Computed values

At the r2SCAN level, In5Ga2P5As2 in R3m, rhombohedral (ε_biax = +1.5% in the (0001) plane, all other strains zero) shows a lowest optical phonon at the zone centre (negative if imaginary) of 31.35 cm⁻¹.
At the r2SCAN level, MgAg2SiS4 in I-42m, tetragonal (external pressure of 4 GPa) shows a lowest optical phonon at the zone centre (negative if imaginary) of 42.00 cm⁻¹, a mean electronic relative permittivity of 5.394, a long-wavelength refractive index (mean over directions) of 2.322 and a birefringence (extraordinary less ordinary index) of 0.155.
At the PET-OMat-S (machine-learned potential) level, Cd2Zn2SeTe3 in P3m1, trigonal shows a lowest optical phonon at the zone centre (negative if imaginary) of 25.82 cm⁻¹, a mean lattice thermal conductivity at 300 K of 1.666 W/(m K), a lattice thermal conductivity across the c axis at 300 K of 1.668 W/(m K), a lattice thermal conductivity along the c axis at 300 K of 1.663 W/(m K) and a mean lattice thermal conductivity at 300 K with a single isotope of each element of 1.681 W/(m K).
According to PET-OMAD-S (machine-learned potential), Al2AsSb in P-4m2, tetragonal (ε_biax = +2.4% in the (001) plane, all other strains zero) has a lowest optical phonon at the zone centre (negative if imaginary) of 84.90 cm⁻¹.
At the HSE06 level, CaAg2In in Fm-3m, cubic (external pressure of 4.5 GPa) shows a lowest optical phonon at the zone centre (negative if imaginary) of 80.04 cm⁻¹.
According to PBEsol, MgZn2S3 in P3m1, trigonal (+1% (0001) biaxial strain) has a lowest optical phonon at the zone centre (negative if imaginary) of 60.46 cm⁻¹.
According to AM05, Ti2WIn in P4/mmm, tetragonal has a lowest optical phonon at the zone centre (negative if imaginary) of 123.4 cm⁻¹.
According to LDA, SnSeTe in P-3m1, trigonal (-3% (0001) biaxial strain) (remark: doubtful: it relaxed to a cell whose proportions differ from the given one's by over 8%) has a lowest optical phonon at the zone centre (negative if imaginary) of 23.94 cm⁻¹.